Calculated properties

Calculations on a Mg atom occupying a Zn lattice site (14-fold site) in Y4FeZn3 (#123) (site fraction 1/12) with HSEsol yield a N(E) within ~0.4 eV of E_F of 0.616 states/eV per atom, a spin polarisation in the vicinity of the Fermi level of -1.71 % and a highest spin moment of any atom of 3.323 Bohr magnetons.
Calculations on the (110) surface plane of Ba2SrMg (#99) (slab thickness = 15.0 Å) with DFT-LDA yield a calculated band gap of 0.0 eV.
With r2SCAN meta-GGA, we obtain for a neutral W vacancy defect (site 2 of 2) in CuInW2O8 (#3) (24-atom host supercell) a net spin magnetisation per cell of 4 Bohr magnetons and a highest spin moment of any atom of 0.957 Bohr magnetons.
With r2SCAN meta-GGA, we obtain for the (010) surface plane of BaCaNi (#11) (slab thickness = 10.4 Å) a surface energy σ of 0.5 J/m².
Calculations on Ti2Co3NiSiGe3 (#1) with DFT (PBEsol) yield a N(E) within ~0.4 eV of E_F of 0.788 states/eV per atom and an enthalpy of mixing ΔH_mix from the C222 end members Ti2Co3NiSi4 and Ti2Co3NiGe4 of 0.789 meV/atom.
With HSE06 hybrid DFT, we obtain for Ga2Al5GeSb8 (C2) (far pair) a calculated largest spacing between adjacent energy levels near the Fermi level of 0.339 eV and a calculated energy of the lowest unoccupied state relative to the highest occupied state of 0.000 eV.
With PBE0, we obtain for a neutral N vacancy defect in RbVN2 (#227) (32-atom host supercell) a calculated energy of the lowest unoccupied state relative to the highest occupied state of 0.000 eV.
With DFT (PBEsol), we obtain for TiAlNb2C4 (C2/m) a calculated band gap of 0.0 eV.
With SCAN+rVV10, we obtain for the (10-10) surface plane of ScNi3Ga2 (#194) (slab thickness = 10.5 Å) a N(E) within ~0.2 eV of E_F of 0.599 states/eV per atom.
Calculations on Fe3Ge2 (#166) with r2SCAN meta-GGA (remark: doubtful) yield an elastic stiffness c44 of 57.43 GPa, a Hill-averaged Poisson ratio of 0.244, a longitudinal wave velocity of the polycrystalline aggregate of 5.430 km s⁻¹, an aggregate shear-wave velocity V_S of 3.159 km s⁻¹ and a θ_D from elastic constants of 435.5 K.
Calculations on the (110) surface plane of Ca5ZnIn4 (#123) (slab thickness = 5.3 Å) with r2SCAN meta-GGA (remark: doubtful: the cells may differ in a second way, such as a distortion that only some of them made, so their differences needn't come from the stated change) yield a N(E) within ~0.2 eV of E_F of 0.585 states/eV per atom.
With r2SCAN meta-GGA, we obtain for TiNbO4 (#51) a heat of formation of -2.9 eV per atom.
With r2SCAN meta-GGA, we obtain for a Sn atom occupying a Sb lattice site in Sr2SbBr (#166) (site fraction 1/7) a net spin magnetisation per cell of 0.997 Bohr magnetons and a highest spin moment of any atom of 0.264 Bohr magnetons.
With HSE12, we obtain for a neutral Se vacancy in a sheet of ScSeCl (36-atom cell) a calculated largest spacing between adjacent energy levels near the Fermi level of 1.451 eV and a highest spin moment of any atom of 0.230 Bohr magnetons.
With r2SCAN meta-GGA, we obtain for SiSn (#69) a calculated band gap of 0.0 eV.
Calculations on a N atom occupying an O lattice site in LuAlB2O6 (#148) (site fraction 1/24) with PBE0-1/3 (remark: doubtful) yield a calculated largest spacing between adjacent energy levels near the Fermi level of 5.222 eV.